Calculated properties

AuSb3S in P21/m, No. 11 by r2SCAN+rVV10 -> density of states at the Fermi level with spin-orbit coupling 0.17 per eV per atom
ScHf3Co2 in Pmc21 by DFT (r2SCAN) -> density of states at the Fermi level with spin-orbit coupling 0.78 per eV per atom, E_coh (SOC) 5.44 eV per atom
Sr2MgSbO6 in Fm-3m, No. 225 by DFT (r2SCAN) -> density of states at the Fermi level with spin-orbit coupling 0.40 per eV per atom
LaPd2Bi in Pmmn, No. 59 by DFT (r2SCAN) -> density of states at the Fermi level with spin-orbit coupling 0.22 per eV per atom
Hf2AgIn3 in P4/mmm, No. 123 by DFT (r2SCAN) -> density of states at the Fermi level with spin-orbit coupling 0.48 per eV per atom
Ti4Rh15Sn in P4/mmm, No. 123 by DFT (r2SCAN) -> density of states at the Fermi level with spin-orbit coupling 0.86 per eV per atom
Pt2CuAl in I4/mmm, No. 139 by DFT (r2SCAN) -> density of states at the Fermi level with spin-orbit coupling 0.23 per eV per atom, E_coh (SOC) 5.17 eV per atom
SrCaAu2As2 in P-3m1, No. 164 by DFT (r2SCAN) -> density of states at the Fermi level with spin-orbit coupling 0.03 per eV per atom
LaAu10Zn2 in Fmmm, No. 69 by DFT (r2SCAN) -> density of states at the Fermi level with spin-orbit coupling 0.28 per eV per atom
CuAgAu in C2/m by DFT (r2SCAN) -> density of states at the Fermi level with spin-orbit coupling 0.26 per eV per atom
Pd9AgSb2 in P4/mmm, No. 123 by DFT (r2SCAN) -> density of states at the Fermi level with spin-orbit coupling 0.48 per eV per atom
VRuPt3 in C2/m, No. 12 by DFT (r2SCAN) -> density of states at the Fermi level with spin-orbit coupling 0.82 per eV per atom, E_coh (SOC) 5.55 eV per atom
Lu5Ir2 in C2/c, No. 15 by DFT (r2SCAN) -> density of states at the Fermi level with spin-orbit coupling 0.69 per eV per atom, E_coh (SOC) 5.56 eV per atom
Pt5InGe in P4/mmm by DFT (r2SCAN) -> density of states at the Fermi level with spin-orbit coupling 0.44 per eV per atom
Li2AmN2 in P-3m1, No. 164 by DFT (r2SCAN) -> density of states at the Fermi level with spin-orbit coupling 0.21 per eV per atom
Gd3Os4Ge13 in Pm-3n, No. 223 by DFT (r2SCAN) -> density of states at the Fermi level with spin-orbit coupling 0.38 per eV per atom